Simulation summary

[r²SCAN ΔSCF] h-BN, (C(B) + V(N)) complex, at the measured lattice, charge 0, atom: B with 2 N at 1.46 to 1.53 Å and 1 B at 1.99 Å, 1.3 Å from the defect (remark: such values missed their lab check, which had only other elements): core-level B 1s binding-energy shift (relative to the perfect crystal) = -0.39 eV, initial-state part of the B 1s shift (relative to the perfect crystal) = 0.44 eV, final-state (screening) part of the B 1s shift (relative to the perfect crystal) = -0.83 eV
[PBEsol ΔSCF on r²SCAN geometries] MgO, (B(Mg) + Ga(Mg)) complex, charge +2, atom: B with 3 O at 1.41 Å and 3 Mg at 2.44 Å, part of the defect (remark: such values missed their lab check, which had only other elements): core-level B 1s binding-energy shift (relative to B on Mg's site at charge +1) = 0.27 eV